DFT results

At the r2SCAN+rVV10 level, MgTi2Mo(110) in P4/mmm (t_film = 11.4 Å) (remark: doubtful: it includes the strain energy of another functional's geometry) shows a surface energy of 2.10 J/m².